Calculated properties

PBEsol + Landauer transport predicts that the Σ81 (778)[1-10] symmetric tilt grain boundary in bcc W (remark: the same calculation in r2SCAN missed its lab check) has a specific resistance of 1.13 fΩ m², a mean electron reflection probability of 51.1 % and a Landauer conductance per area of 0.4537 ×10¹⁵ S/m².

r²SCAN+rVV10 gives the etch step (*Si)SiF3 + HCl(g) → *SiH + SiClF3(g) (HCl breaking the last Si-Si back bond; once the site has reacted with 2 F2) on silicon (100) surface in the 2×1 reconstruction with one fluorine atom at each end of every dimer (in-plane cell area of 1.18 nm²) (remark: this method missed its lab check on barriers) an activation barrier (from the adsorbed state) of 1.65 eV, a transition-state energy (relative to the separated reactants) of 1.49 eV and an overall barrier (largest rise from any state to a later one, desorption included) of 1.65 eV.

rev-vdW-DF2 predicts that the reaction IrO(chd)* → Ir(chd)* + O* on Ir(111) (chd: 1,3-cyclohexadiene) has a Ir-O distance in the transition state (breaking bond) of 2.39 Å, a magnitude of the transition state's imaginary frequency (rigid slab) of 123 cm-1, a net Bader charge on the adsorbate in the transition state of -0.35 e and a zero-point correction to the forward barrier of 0.01 eV.

HSE06 + Boltzmann transport with a constant mean free path predicts that MgNi2-type NbZn2 (after r2SCAN structural relaxation) (remark: the same calculation in r2SCAN missed its lab check; the mean Hall coefficient's sign depends on the scattering that is assumed) has an ordinary weak-field Hall coefficient at 295 K (negative if electron-like) (field along a) of 4.37 ×10⁻¹⁰ m³/C, an ordinary weak-field Hall coefficient at 295 K (negative if electron-like) (field along c) of -4.76 ×10⁻¹⁰ m³/C and an ordinary weak-field Hall coefficient at 295 K (negative if electron-like) (averaged over directions) of 1.33 ×10⁻¹⁰ m³/C.

LAK on r²SCAN geometries gives an O atom (bonded to 2 In and 2 Zn; 3.08 Å from the defect) at an O vacancy holding one H (charge -1; as H on metal; the missing O was bonded to 3 In and 1 Zn; nearest metals In at 1.9 Å, In at 2.2 Å, In at 2.2 Å, In at 2.4 Å and Zn at 2.9 Å) in amorphous oxide with a metal composition of In:Ga:Zn = 4:2:3 (remark: such values missed their lab check; a learned potential made the glass; it may ionize in a larger cell; metals trap two of the electrons, and in HSE06 such forms are almost never as stable as charge +1) a quadrupole coupling C_Q of ¹⁷O of 2.92 MHz.

HSE06 on r²SCAN geometries gives an O atom (bonded to 3 Ga; 2.84 Å from the defect) at interstitial H (charge -1; as H on metal; nearest metals Ga at 1.6 Å, Ga at 2.1 Å, Ga at 2.8 Å, Ga at 2.8 Å and Ga at 3.5 Å) in amorphous Ga2O3 (remark: such values missed their lab check; a learned potential made the glass; usually not the lowest form at this charge) a quadrupole coupling C_Q of ¹⁷O of 5.24 MHz.

r²SCAN predicts that O2 as a molecular interstitial in an amorphous InGaZnO4 model obtained by cooling at 270 K ps⁻¹ (void-edge site that at charge 0 holds end-on triplet O2, distal O not bonded to a metal, proximal O 2.52 Å from In, E_F at the conduction band bottom, measured against gas-phase O2) (remark: a learned potential made the glass; not checked against measurements, and a related check on crystals missed; without dispersion; one site in one model; in a larger cell the conduction band may take its electrons) has a formation energy (charge -2) of 0.07 eV.

r²SCAN+rVV10//rev-vdW-DF2 predicts that CCCHCO adsorbed on the Ru(10-11) surface (remark: the same calculation in rev-vdW-DF2 missed its lab check) has a formation energy (against CH4(g), H2O(g) and H2(g)) of 4.64 eV.

r²SCAN on r²SCAN+rVV10 geometries gives intact adsorbed HfF4 on bare (110)-oriented molybdenum surface (surface concentration Γ = 0.89 nm⁻²) a work function with the adsorbate of 4.93 eV.

GGA-PBEsol gives orthorhombic Pca2₁ HfO2 ((101) film, biaxial strain ε = -1%, uniform switching, oxygen passing through the cation planes via the Pbcm structure) (remark: not checked against measurements) a switching barrier of 162.7 meV per formula unit and a spontaneous polarization (half the charge switched along c) of 67.0 μC/cm².

rev-vdW-DF2 gives one W atom on a substrate-free 1H-NbS2 single layer with an isolated S vacancy in the upper atomic plane of S (at the highest point of the minimum-energy path through the sheet) a deformation energy of the sheet of 4.00 eV.

rev-vdW-DF2//r²SCAN+rVV10 gives the removal of one surface atom as GeF4(g) on initially bare Si0.5Ge0.5(100), with buckled dimers (p(2×2)), after adsorbing 4.9 HF per nm² (1.23 nm² cell) (remark: not checked against measurements; a rebuilt layer, which a real surface needn't reach; an upper bound; one random arrangement of the alloy) a removal energy (at the easiest site found, with any ligands taken from the surface) of 9.48 eV.

HSE06 on r²SCAN geometries predicts that an O atom (bonded to 2 In and 2 Ga; 2.75 Å from the defect) at interstitial H (charge -1; as H on metal; nearest metals Ga at 1.5 Å, Ga at 2.2 Å, Ga at 2.8 Å, Ga at 3.1 Å and Ga at 3.7 Å) in amorphous In-Ga oxide (In:Ga = 1:2) (remark: such values missed their lab check; a learned potential made the glass; usually not the lowest form at this charge; includes a lasting rearrangement of the glass) has a quadrupole coupling C_Q of ¹⁷O of 2.97 MHz.

HSE gives C incorporated on the La sublattice in hexagonal La2O3 (P-3m1) (charge +3, spin 1, about C1 symmetry, nucleus: O with 4 La at 2.34 to 2.43 Å, 6.4 Å from the atom with the most spin) (remark: a lower, rearranged state exists; not fully relaxed) a net p spin on the atom (in its PAW sphere) of 0.029 electrons.

B3LYP-D4/C-PCM predicts that the aqueous-phase reaction of H2O2 with the aluminum silicate model cluster Al(OH)2(H2O)–OSi(OH)3 that breaks the Al–O bond but preserves the O–O bond (3 additional explicit waters, etchant concentration 1 mol/L, via initial coordination of the entering group to the metal) (remark: this method missed its lab check; the metal has fewer neighbors than in many solids, so may react far more easily than its film; the metal may hold too few waters; ωB97M-V's barriers on metals are below measured ones; forms with a further bridge, which can be much lower, were left out) has a Gibbs energy rise at 25 °C (between the two points that set ωB97M-V's barrier) of 69.3 kJ/mol.

transition-state theory with Eckart tunneling on PBE0-D3(BJ)//ωB97X-D3(BJ) gives the gas-phase ligand exchange Ir(MeCp)(chd) + AlH3 → IrH(chd) + AlH2(MeCp) (chd: 1,3-cyclohexadiene) (remark: not checked against measurements; in ωB97M-V at 300 °C it's limited by the products' separation, so only an upper bound) a log10 of the rate constant in cm³ molecule⁻¹ s⁻¹ (100 °C, high-pressure limit) of -28.1, a log10 of the rate constant in cm³ molecule⁻¹ s⁻¹ (200 °C, high-pressure limit) of -23.5, a log10 of the rate constant in cm³ molecule⁻¹ s⁻¹ (300 °C, high-pressure limit) of -20.5 and a log10 of the rate constant in cm³ molecule⁻¹ s⁻¹ (400 °C, high-pressure limit) of -18.4.

B2GP-PLYP-D3(BJ)//ωB97X-D3(BJ) predicts that gaseous SiH3(SiMe3) (name: (trimethylsilyl)silane) has a vertical ionization energy of 9.47 eV and an adiabatic ionization energy of 8.48 eV.

r²SCAN+rVV10 gives the band of the umbrella of CH3 bonded to Si (12 modes per cell) on α-cristobalite SiO2(101) with 2.4 OSiMe3 and 2.4 OH per nm² (1.6 nm² cell) (remark: such values missed their lab check in r2SCAN+rVV10; one of several forms of this termination) a harmonic wavenumber (intensity-weighted mean) of 1264 cm-1 and a harmonic wavenumber with D in place of H of 1007 cm-1.

GGA-PBEsol gives the band of the antisymmetric As-H stretch of AsH2 bonded to Ge (one mode per cell) at the reacting site after the step AsH3(g) + H* → AsH2* + H2(g) (at a surface Ge atom) on hydrogen-terminated Ge(111) surface (simulation cell of 1.2 nm²) (remark: not checked against measurements; the product may have lower forms) an infrared intensity (per cell, field normal to the surface) of 0.0 km/mol.

ωB97M-V//ωB97X-D3(BJ) gives the gas-phase dipolar dissociation e⁻ + NiCl → Ni⁺ + Cl⁻ + e⁻ (remark: not checked against measurements; the double hybrid and the other functionals disagree; an electronic state is unsure) a thermochemical threshold energy at 0 K of 7.92 eV.

TASK on r²SCAN+rVV10 geometries predicts that a shorted capacitor of wurtzite AlN (0001) between Al(111) electrodes (10 cation planes thick, fcc Al strained to fit the film, abrupt single-domain model) (remark: not checked against measurements; an electrode reconstructed) has an out-of-plane electric field in the film (negative if it opposes the polarization) of 0.6 MV/cm.

ωB97X-D3(BJ) predicts that the encounter complex for gas-phase conversion of RhCl3 and BH3 into RhHCl2 and BH2Cl by ligand exchange (total electron spin 0) has a Rh-Cl distance (bond that the reaction breaks) of 2.18 Å, a Rh-Cl Mayer bond order (bond that the reaction breaks) of 1.09, a B-H distance (bond that the reaction breaks) of 1.32 Å, a B-H Mayer bond order (bond that the reaction breaks) of 0.58, a Rh-H distance (bond that the reaction forms) of 1.72 Å and a Rh-H Mayer bond order (bond that the reaction forms) of 0.33.

PBE0-D3(BJ)//ωB97X-D3(BJ) gives the pre-reaction adduct of MoOF4 with Si(OOH)(OSiH3)3 on the gas-phase route to MoO(OOSi(OSiH3)3)F3 + HF (singlet; second reactant: a molecular model of a hydroperoxide; surface modeled: silica) (remark: not checked against measurements) an enthalpy at 298 K relative to the separated reactants of -69.1 kJ/mol.

r²SCAN+rVV10 gives the reaction N-H* + HfCp(NMe2)3 → N-Hf(C5H5)(NMe2)2* + HNMe2 (HfCp(NMe2)3 = (cyclopentadienyl)tris(dimethylamido)hafnium) at a full inhibitor layer of butylamine (bound by BuNH2 → C4H11N*; 1.7 per nm²) on amorphous Si3N4 with 4.3 NH2 and 4.3 NH per nm² (1.16 nm² cell) (remark: an unconfirmed saddle; one patch of a glass that a learned potential made; the slab has a lower form) a reacting H-N distance at the transition state (shorter of two) of 1.29 Å, a reacting H-N distance at the transition state (longer of two) of 1.31 Å, a reacting Hf-N distance at the transition state (shorter of two) of 2.27 Å and a reacting Hf-N distance at the transition state (longer of two) of 2.42 Å.